Calculated properties

Task: estimate the r2SCAN with semicore states result for an O atom (bonded to 1 In and 2 Ga at 1.84 to 2.17 Å) in a-In-Ga-O (cation ratio In:Ga = 1:1) (undefected host, quenched structure no. 1) (remark: such values missed their lab check; a learned potential made the glass).
Answer: electric quadrupole coupling constant C_Q of the O-17 nucleus 4.71 MHz

Task: estimate the rev-vdW-DF2 result for Zr(NEtMe)4 adsorbed on bare TiN(100) (non-dissociative adsorption, θ = 0.56 nm⁻²).
Answer: shortest bond from adsorbate Zr to surface N 2.34 angstrom

Q: What does ωB97X-D3(BJ) give for the product-side complex on the gas-phase ligand-exchange pathway from PtF6 + Al(CH3)3 to Pt(CH3)F5 + Al(CH3)2F (triplet spin state)?
A: The distance between the Al and F atoms that become bonded in the reaction is 1.65 angstrom and the Mayer bond index of the Al-F bond that the reaction creates is 1.12.

Task: estimate the r2SCAN+rVV10 result for Mo-site Al in free-standing 2H-MoTe2 single layer (remark: a lower bound, as the guest's own compounds aren't counted; not checked against measurements).
Answer: E_form of the neutral defect, Mo-rich, Al reference: fcc bulk 2.16 eV and E_form of the neutral defect, Te-rich, Al reference: fcc bulk 1.50 eV

Q: What does rev-vdW-DF2 give for Ni(CH2CHCH2)2 on the Al/Ni-terminated (110) surface of NiAl (remark: this method missed its lab check)?
A: The binding energy to the surface (negative if bound) is -0.97 eV and the formation energy relative to Ni(s), CH4(g) and H2(g) is 6.35 eV.

Task: estimate the r2SCAN+rVV10 result for the reaction Si-C + H2 → Si-H + H-C of one molecule with one Si-C bond in carbon-bridged OSG (SiCOH) with bridging CH2:O = 1:3 (model Si32C16O48H32) (molecule alongside but not yet reacted, at one 1.88 Å bond between the attacked Si (bonded to 1 O, 3 C) and the leaving C (bonded to 2 H, 2 Si, at 107°, 108° and 117° to the bond), selected for its low transition state) (remark: the glass is a bond-switching model).
Answer: Si(attacked)–C(leaving) distance 1.88 angstrom, d(Si–H) between the attacked atom and the attacking atom from the molecule 3.61 angstrom, distance between the attacking H of the molecule and the transferred H 0.74 angstrom and r(leaving C···transferred H) 3.97 angstrom

Task: estimate the optB86b-vdW result for an AbbA CbA-stacked antiparallel heterobilayer of ZrSe2 on GaSe (stacking listed bottom to top, anions in uppercase, layers strained to a common in-plane lattice constant) (remark: not checked against measurements).
Answer: Ev vs. top-surface vacuum level -5.743 eV and vacuum-aligned CBM (top-side vacuum reference) -5.329 eV

Q: What does vdW-DF2 give for ZnMe2 adsorbed on Ir(111), with a quarter layer of O in fcc hollows (2×2) (coverage 0.98 per nm², reacted: split into ZnCH3 (on Ir) and CH3 (on Ir), 1 Zn-C bond opened)?
A: The shortest bond from adsorbate C to surface Ir is 2.17 angstrom.

Task: estimate the RPBE result for S-doped Cu Σ5 (210)[001] symmetric tilt grain boundary (fcc) (Γ = 1/0.86 atoms/nm²) (remark: only its sign in r2SCAN was checked against measurements).
Answer: Rice-Wang embrittlement energy per solute atom, signed negative for embrittlers and positive for cohesion enhancers, solute at its lowest-energy site on either fracture surface -1.25 eV

Q: What does r2SCAN+rVV10 on r2SCAN geometries give for decohesion at a (111) layer of magnesium atoms substituting for aluminum in Al (space group Fm-3m, no. 225) (magnesium sheet concentration 3.63/nm², equivalent to 1 in every 4 primitive planar cells, neutral supercell, split at an interlayer distance of 2.30 Å) (remark: not checked against measurements)?
A: The relaxed work of separation W_sep (both surfaces combined) is 2.01 J/m2.

Q: What does ωB97X-D3(BJ) give for gaseous i-C3F7CN⁻ (doublet, much stretched, anion of: heptafluoroisobutyronitrile)?
A: The least positive Hirshfeld partial charge among the fluorine atoms is -0.40 e, the most positive Hirshfeld charge on a single F atom is -0.08 e, the least positive Hirshfeld partial charge among the carbon atoms is -0.14 e, the most positive Hirshfeld charge on a single C atom is 0.19 e, the stockholder (Hirshfeld) charge on N is -0.29 e and the lowest Hirshfeld spin population on a single F atom is 0.01.

Q: What does HSE06 on r2SCAN+rVV10 geometries give for a free-standing (010) film of 4 cation layers cut from polar orthorhombic (Pca21) Hf0.5Zr0.5O2 (polar axis c, Hf and Zr in alternate planes, bare) (remark: this method missed its lab check; the k-mesh can miss a band edge)?
A: The mean bulk-based ionization potential (IP) of the top and bottom surfaces is 8.47 eV.

Q: What does HSE06 give for a B substitutional on Si complexed with a Ga substitutional on Si in α-quartz SiO2 (space group P3_221, no. 154) (charge -1, spin 1/2, about C1 symmetry, nucleus: Si with 4 O at 1.60 to 1.63 Å, 3.17 Å from the atom with the most spin) (remark: the isotropic part lacks core polarization)?
A: The weakest principal silicon-29 hyperfine coupling is 1.69 MHz, the median-magnitude eigenvalue of A(²⁹Si) is 2.97 MHz and the ²⁹Si A-tensor eigenvalue of greatest magnitude is 3.22 MHz.

Q: What does rev-vdW-DF2//r2SCAN+rVV10 give for the reaction AsH3(g) → AsH2* + H* (dissociative adsorption) at neighbouring atoms of two dimers in one row (bare Ge and bare Ge) on clean Si(001)-2x1 (surface cell area 2.36 nm²) (remark: not checked against measurements; a state with two lone dangling bonds may have a lower, spin-polarized form)?
A: The reaction energy relative to the separated reactants is -1.25 eV.

Q: What does r2SCAN+rVV10 give for the reaction C3H7Cl2Si* + H2 → C3H8Cl2Si + H* at a full inhibitor layer of trichloro(propyl)silane (bound by Si(nPr)Cl3 + H* → SiC3H7Cl2* + HCl; 2.7 per nm²) on amorphous Al2O3 with 7.2 OH per nm² (1.11 nm² cell) (remark: this method missed its lab check on layers' densities and losses; one patch of a glass that a learned potential made; other bonds change too; the slab has a lower form)?
A: The E(adsorbed products) − E(separated reactants) is 1.29 eV, the reaction energy from the separated reactants to the separated products is 2.14 eV and the energy cost of desorbing the volatile by-product is 0.85 eV.

Q: What does LDA give for polar Pca2₁ orthorhombic Hf0.5Zr0.5O2 ((111) thin film, in-plane biaxial strain 0%, one Hf16Zr16O64 quasirandom supercell, homogeneous ferroelectric switching with the path passing through the tetragonal polymorph) (remark: not checked against measurements)?
A: The activation barrier for ferroelectric switching is 57.6 meV per formula unit and the c-axis spontaneous polarization, half the polarization change on switching is 56.6 μC/cm2.

Q: What does LDA give for wurtzite AlN with Zn on 25% of the cation sites and Ta on 12.5% of the cation sites (stress-free, one quasi-random Al30Zn12Ta6N48 cell, single domain) (remark: not checked against measurements)?
A: The stress-form piezoelectric constant (e33) is 1.98 C/m2, the stress-form piezoelectric constant (e31) is -0.52 C/m2, the stress-form piezoelectric constant (e15) is -0.30 C/m2 and the e31,eff of a substrate-clamped thin film is -1.39 C/m2.

Task: estimate the HSE06 (partly with r2SCAN force constants) + T-matrix and Boltzmann transport result for a Gd substitutional on In in ZB InP (uncharged defects at 1E20/cm3, 300 K, relaxation-time approx.) (remark: the same calculation in r2SCAN missed its lab check).
Answer: 50% accumulation frequency of the lattice thermal conductivity 1.3 THz and phonon mean free path (MFP) at which cumulative κ reaches 50% of the total 240 nm

Q: What does r2SCAN+rVV10 give for lanthanum- and fluorine-doped TiO2 anatase (1 La in place of titanium and 1 F in place of oxygen in 8 formula units) (minimum-energy configuration among those examined, no residual stress, sp. gr. Cm) (remark: not checked against measurements)?
A: The shortest unit-cell edge is 3.770 angstrom, the intermediate unit-cell dimension is 3.776 angstrom, the longest lattice parameter is 10.361 angstrom, the volume per formula unit is 36.87 Å³ and the maximum atomic displacement from ideal positions is 0.85 angstrom.

Q: What does RPBE//r2SCAN+rVV10 give for the etch step HCl(g) → Cl (on 3 Re) + H (on 3 Re) (HCl breaking its H-Cl bond) on bare Re(0001) surface (surface unit cell of 1.05 nm²) (remark: not checked against measurements)?
A: The adsorption energy before reaction (negative if bound) is 0.14 eV and the reaction energy from the separated reactants to the product is -1.64 eV.

Task: estimate the HSE06 on r2SCAN geometries result for an O atom (bonded to 4 In; 2.76 Å from the defect) at an O vacancy holding two H (charge 0; as two H on metals; the missing O was bonded to 4 In; nearest metals In at 2.1 Å, In at 2.2 Å, In at 2.3 Å, In at 2.3 Å and In at 3.4 Å) in amorphous multicomponent oxide with In, Ga and Zn cations in a mole ratio of 10:1:1 (remark: such values missed their lab check; a learned potential made the glass).
Answer: electric quadrupole coupling constant C_Q of the O-17 nucleus 1.98 MHz

Q: What does LAK + Landauer transport give for hcp Ru asymmetric 64° GB (8 -9 1 12)/(3 2 -5 -18) with interstitial O (ML-potential energy ranking 151 of 159 (1 = lowest energy), solute loading 0.8 atoms per nm²) (remark: the same calculation in r2SCAN missed its lab check on pure metals' clean boundaries)?
A: The ΔRA relative to the clean boundary is 0.066 fΩ m², the resistance–area product (RA) is 0.764 fΩ m², the electron reflection coefficient R (mean), (8 -9 1 12) side incidence is 56.1 %, the electron reflection coefficient R (mean), (3 2 -5 -18) side incidence is 57.9 % and the Landauer conductance per unit cross-sectional area is 0.7453 ×10¹⁵ S/m².

Q: What does r2SCAN + T-matrix and Boltzmann transport give for a Co substitutional on Al in B3 AlP (defect conc. 1E20/cm3, q = -1, 3 unpaired e⁻, excl. free-carrier scattering) (remark: this method missed its lab check on dopants that give free carriers; the defect's scattering is probably a little low; leaves out scattering by the defect's spin or reorientation)?
A: The phonon thermal conductivity at 300 K with defect-induced force-constant changes but no mass difference is 93.9 W/(m·K).

Q: What does HSE06 ΔSCF on r2SCAN geometries give for an O atom (neighbours In at 2.07 Å (which has 6 O), In at 2.15 Å (6 O), In at 2.26 Å (6 O)) in amorphous In-Ga oxide (In:Ga = 3:1) (defect-free, quenched sample 2) (remark: not checked against measurements; a learned potential made the glass)?
A: The O 1s core-level binding energy shift relative to the O average in the defect-free film is -0.75 eV.

Q: What does r2SCAN give for an O atom (neighbours Ga at 1.83 Å (which has 4 O), In at 2.07 Å (5 O), Zn at 2.31 Å (5 O); 2.54 Å from the defect) at interstitial H (charge -1; as H on metal; nearest metals Zn at 1.6 Å, Zn at 1.8 Å, Ga at 2.8 Å, Ga at 3.0 Å and In at 3.1 Å) in amorphous InGaZnO4 cooled from the melt at 3 K/ps (remark: not checked against measurements; a learned potential made the glass; usually not the lowest form at this charge; without the cell's charged background, about 0.2 eV higher per unit of positive charge; with the core hole its sign may differ)?
A: The initial-state O 1s core-level binding energy shift relative to the O average in the defect-free film is -0.63 eV and the O 1s binding energy shift without final-state effects, relative to the same atom in the absence of the defect is -0.73 eV.

Task: estimate the rev-vdW-DF2 result for NH* dissociation to H* and N* on the Si-terminated CoSi2(111) surface.
Answer: transition-state N–H bond length for the bond being broken 1.61 angstrom, transition-state imaginary-mode wavenumber with immobile slab atoms, sign dropped 899 cm^-1, net Bader charge of the adsorbate at the transition state -1.89 e and ZPE difference between transition state and initial state -0.18 eV

Q: What does optB88-vdW//rev-vdW-DF2 give for CH3CHCH2 adsorbate on Mo3Si(110), Si-terminated (remark: the same calculation in rev-vdW-DF2 missed its lab check on binding energies)?
A: The harmonic free energy of adsorption at 10 Pa and 200 °C is 0.59 eV, the harmonic free energy of adsorption at 10 Pa and 300 °C is 0.86 eV and the harmonic free energy of adsorption at 10 Pa and 400 °C is 1.12 eV.

Task: estimate the r2SCAN result for Ga,Ta-codoped polar orthorhombic ZrO2 (Pca2₁) with 3.12% Ga and 3.12% Ta on the cation sites (cell and ions relaxed to zero stress, single Zr30GaTaO64 SQS cell, single-domain state, 1 along the long axis, 3 along P measured from the fluorite phase) (remark: not checked against measurements).
Answer: stress-form piezoelectric constant (e33) -1.64 C/m2, stress-form piezoelectric constant (e31) -2.43 C/m2, stress-form piezoelectric constant (e32) -2.09 C/m2, stress-form piezoelectric constant (e15) -0.38 C/m2 and stress-form piezoelectric constant (e24) 0.79 C/m2

Q: What does r2SCAN give for wurtzite Al0.67Sc0.33N containing 8.33 at.% boron relative to total cations ((0001) growth plane, +1% biaxial strain, disorder represented by a single quasi-random Al28Sc16B4N48 supercell) (remark: not checked against measurements)?
A: The basal-plane static dielectric constant at fixed strain is 10.26 and the static dielectric constant parallel to c at constant strain, ε∥^S is 17.33.

Q: What does binary-encounter-Bethe (BEB) theory on Hartree-Fock orbitals with an ωB97M-V threshold give for gaseous SnMe3(OSiH3) (name: trimethyl(siloxo)tin) (remark: not checked against measurements)?
A: The total electron-impact ionization cross section Q_ion(70 eV) is 17.6 Å², the total electron-impact ionization cross section Q_ion(100 eV) is 17.0 Å², the total electron-impact ionization cross section Q_ion(200 eV) is 13.3 Å², the total electron-impact ionization cross section Q_ion(500 eV) is 7.69 Å² and the total electron-impact ionization cross section Q_ion(1000 eV) is 4.63 Å².

Task: estimate the harmonic transition-state theory on rev-vdW-DF2 result for the elementary step OH* → H* + O* over the silicon-terminated (10-11) facet of hexagonal MoSi2 (remark: this method missed its lab check on barriers).
Answer: log10 kf(200 °C) in s⁻¹ 5.7, log10 kf(300 °C) in s⁻¹ 7.0, log10 kf(400 °C) in s⁻¹ 8.0 and log10 of the reverse rate coefficient in s⁻¹ per surface site at 300 °C, for unit coverages of the reacting species 3.7

Task: estimate the PBEsol ΔSCF on r2SCAN geometries result for an O atom (bonded to 3 Al at 1.74 to 1.92 Å; 3.1 Å from the defect's centre; 3.5 Å into the amorphous Al2O3 from the electrode's outer plane) at interstitial N (1.3 Å outside the electrode's outer plane) in a stack of Mo(110)/a-Al2O3/Mo(110) (+6.2 O/nm²) (remark: atoms' shifts narrowly missed their lab check; one small model of the interface; the stack has a lower, rebuilt form; includes a wider rearrangement of the stack).
Answer: O 1s BE shift vs. the same atom without the defect -0.52 eV, O 1s initial-state shift referenced to the same atom without the defect -0.60 eV and screening part of the defect-induced O 1s core-level shift (same atom, with vs. without the defect) 0.08 eV